PBEsol predicts that CuCN (space group P6mm) (+2.4% biaxial strain in the (11-20) plane, other dimensions held) has a hole eff. mass (directional harmonic avg.) of 2.208 m_e, an elastic strain energy of 15.80 meV atom⁻¹ and a half-trace of the in-plane stress tensor (compression negative) of 7.410 GPa.
SG4 gives GaAlSSe₂ (space group P4₃) a hole eff. mass (directional harmonic avg.) of 0.442 m_e and a ΔE relative to the Pmm2 configuration of 2.030 meV atom⁻¹.
PBEsol gives NiSrSb₂O₆ (space group R3) (on the lattice of SrPdSb2O6) a hole eff. mass (directional harmonic avg.) of 1.238 m_e and a largest single-site spin moment (m_max) of 1.497 μ_B.
AM05 gives InAlPAs (space group P3m1) a hole eff. mass (directional harmonic avg.) of 0.183 m_e.